First-principles data

Within r²SCAN+rVV10, Cs2Se2Br (C2/m) is found to have a nearest neighbours (Se–Se) of 2.46 Å and a nearest neighbours (Cs–Br) of 3.44 Å.
orthorhombic Cu$_{2}$CoGeSe$_{4}$ (Pmn2$_{1}$) was studied in r²SCAN, where its nearest neighbours (Co–Se) equals 2.38 Å, its nearest neighbours (Cu–Se) equals 2.39 Å and its nearest neighbours (Ge–Se) equals 2.39 Å.